With r²SCAN+rVV10, we obtain for La₀.₄₅Te₀.₅₅O₁.₇₇₅ glass (remark: a learned potential made the glass) an average Z*(La) of 4.24 e, an average Z*(O) of -2.17 e and an average Z*(Te) of 3.53 e.